Within PBE+U, LiCoNbO$_{4}$ (space group P4$_{3}$22) is found to have an atomic volume of 11.5 A^3/atom.